Calculated properties

Calculations on the complex formed by a magnesium atom occupying an aluminum lattice site and a fluorine atom occupying an oxygen lattice site in sapphire (Al₂O₃) (charge +1, spin 1/2, about C1 symmetry, nucleus: Al with 6 O at 1.85 to 1.95 Å, 1.94 Å from the atom with the most spin) with HSE06 (remark: HSE06, which gave the structure, may spread the hole too far; the isotropic part lacks core polarization) yield a ²⁷Al Fermi contact coupling A_iso of -14.8 MHz and an axial part b of the aluminum-27 hyperfine interaction (A∥ = A_iso + 2b) of 0.95 MHz.
Calculations on H interstitial in amorphous In-Hf-O (In:Hf = 5:1) (mean across samples) with HSE06 + transition-state theory with r2SCAN prefactors (remark: a learned potential made the glass; the activation energy is too high, to judge by measurements on In-Ga-Zn oxides) yield a lg(D / cm² s⁻¹) at 100 °C for q = +1 of -18.0, a lg(D / cm² s⁻¹) at 200 °C for q = +1 of -14.4, a lg(D / cm² s⁻¹) at 300 °C for q = +1 of -12.1 and a lg(D / cm² s⁻¹) at 400 °C for q = +1 of -10.4.
Calculations on Zn on Si's site next to interstitial Co in diamond cubic Si (Fd-3m) (in its lowest form at each charge) with HSE06 (remark: the spin is unsure) yield an ε(0/+) − E_v of 0.09 eV, a pressure dependence of the (+1/0) level above E_V, d(E_T − E_V)/dP of -5 meV/GPa and a ∂(E_CBM − ε(+1/0))/∂P of -13 meV/GPa.
Calculations on a freestanding (001)-oriented antipolar Pbca Hf₀.₅Zr₀.₅O₂ thin film with a thickness of 6 cation layers (indices based on a 10.0 × 5.2 × 5.1 Å cell, Hf/Zr alternating planes, bare surfaces, 2 Gd at Hf sites with 1 V_O per 53 Å² cell, dopants in the central layers) with r2SCAN on r2SCAN+rVV10 geometries (remark: not checked against measurements; the doped film is only metastable; includes a rearrangement of a face) yield an E_sol (from bixbyite Gd₂O₃, releasing m-HfO₂) of 0.276 eV per Gd and a magnitude of the dopant-induced change in the vacuum potential step across the slab of 0.50 eV.
Calculations on CH₂CH adsorbed on the Rh (100) facet with rev-vdW-DF2 yield a net QTAIM charge on the adsorbate of -0.28 e, a ΔΦ (after minus before adsorption) at one adsorbate per 1.16 nm² of -0.35 eV and a highest-frequency harmonic mode of the adsorbate of 2938 cm^-1.
Calculations on Pt substituting for Zr in amorphous ZrB₂ (mean across local environments, one per site) with RPBE on r2SCAN geometries (remark: not checked against measurements; a learned potential made the glass; some hops differ from the host atom's; some hops end in hardly any well; sites were chosen for an easy hop of the host's atom) yield an excess activation energy of vacancy-mediated hopping over Zr's own (hop barrier difference less vacancy binding) of -0.64 eV.
With r2SCAN on HSE06 geometries, we obtain for Ag on Al's site in wurtzite AlN (P63mc) (charge +1, spin 3/2, about C3v symmetry, nucleus: Al with 4 N at 1.87 to 1.90 Å, 3.13 Å from the atom with the most spin, mean of 3 alike) a ²⁷Al C_Q of 4.80 MHz and a local spin population from Voronoi analysis of 0.002 electrons.
Calculations on MgZnO₂ (Pmc21) with 3.12% of the O sites occupied by Cl (1.3×10²¹ cm⁻³) (ordered alloy, periodic array of neutral dopants, site beside 2 Mg and 2 Zn, at the undoped r2SCAN lattice, site symmetry m, no spin-orbit coupling) with TASK on r2SCAN geometries (remark: the same calculation in HSE06 missed its lab check; another form is close in energy, and other methods may prefer it) yield a rigid-band electron optical mass along [100] of the dopant-free host at the same carrier concentration of 0.502 m_0, an optical effective mass along b of the undoped host in the rigid-band approximation at the same electron concentration of 0.531 m_0 and an optical effective mass along the c axis (undoped host, rigid bands, same electron concentration) of 0.513 m_0.
With PBE0-D3(BJ)/SMD//B3LYP-D4, we obtain for the aqueous oxidation of the Si-C bond of Si(OSiH3)(OH)2-CH3 (a cluster model of a low-k organosilicate) by HO2⁻ (3 further explicit waters, etchant at 1 mol/L, multistep oxidation) (remark: this method missed its lab check) an overall free-energy barrier ΔG‡ (25 °C, largest climb from the reactants or any earlier minimum) of 117.5 kJ/mol and a log10 of the Eyring rate constant per bond (s⁻¹) at 25 °C and 1 M etchant of -7.8.
Calculations on CH3CH2O adsorbed on Ru(0001) precovered with 1.9 chd per nm² (1.59 nm² cell, chd: 1,3-cyclohexadiene) with RPBE//rev-vdW-DF2 (remark: the same calculation in rev-vdW-DF2 missed its lab check on clean surfaces; the clean surface's cell may differ in width) yield an adsorption energy difference from the bare surface (positive if weaker) of 0.27 eV.
Calculations on C diffusion along the coincidence interface of Ru(0001) with N-terminated WC-type TaN(0001) (matched at 16:13 surface cells, rotated by 13.9°, TaN strained by 2.2% and 2.2%) with RPBE (remark: the same calculation in r2SCAN missed its lab check; an idealized interface) yield a migration activation energy E_m of the C interstitial along [21̄1̄0] of 1.44 eV and a migration activation energy E_m of the C interstitial along [011̄0] of 1.44 eV.
Calculations on a zinc atom occupying a boron lattice site in zinc blende BAs (charge-state-specific ground-state geometry) with r²SCAN (remark: one charge would lose its carrier to a band; not checked against measurements) yield an ε(−/0) − E_v of -0.07 eV, a pressure dependence of the (0/-1) level above E_V, d(E_T − E_V)/dP of -1 meV/GPa and a ∂(E_CBM − ε(0/-1))/∂P of -6 meV/GPa.
With r²SCAN, we obtain for Ir migration by the vacancy mechanism in V2N (P-31m) (on V's site, paired with a vacancy of V) (remark: not checked against measurements; activation energies built on it missed their lab check) an activation energy for migration within the (001) plane of 2.61 eV, an E_m (3D), upper bound of 3.45 eV and an E_saddle,max (solute hops) − E_min (solute–vacancy pair) of 2.03 eV.
Calculations on neutral Si–N hydrolysis of Si(OH)₃-NHSiH₃ (Si3N4 cluster model) in water (etchant at 1 mol/L, no additional explicit waters, direct adduct-free path) with B3LYP-D4/C-PCM (remark: this method missed its lab check; ωB97M-V's Si-N barriers are far below those from measured etch rates) yield a Gibbs free energy increase at 25 °C between the two points that define the ωB97M-V barrier of 129.1 kJ/mol.
With rev-vdW-DF2, we obtain for the reaction Ni(CH2CHCH2)2* + O* → Ni(CH2CHCH2)* + CH2CHCH2O* on Ni(111) (remark: the saddle is only one stage's, and another may be higher; DFT didn't follow the whole path) a Ni-C bond length in the transition state (breaking bond) of 2.00 Å, a forming C-O bond distance at the TS of 2.03 Å, an imaginary frequency of the transition state (magnitude, rigid slab) of 293 cm^-1, a net Bader charge of the adsorbate at the transition state of -0.82 e and a zero-point energy correction to the forward activation energy of 0.03 eV.
With HSE06 on r2SCAN+rVV10 geometries, we obtain for polar orthorhombic (Pca21) Hf0.5Zr0.5O2 with Lu on 6.25% of the cation sites and compensating vacancies on 1.56% of the O sites ((001) film at 0% biaxial strain, one quasi-random Hf15Zr15Lu2O63 cell, uniform polarization reversal through the tetragonal structure) a computed VBM–CBM gap (at the transition state) of 5.42 eV.